DFT (r2SCAN) run on AgNi4Ca in F-43m finished: avg. Bader vol. (Ca) = 11.4 Å³, avg. Bader vol. (Ni) = 13.5 Å³, avg. Bader vol. (Ag) = 18.0 Å³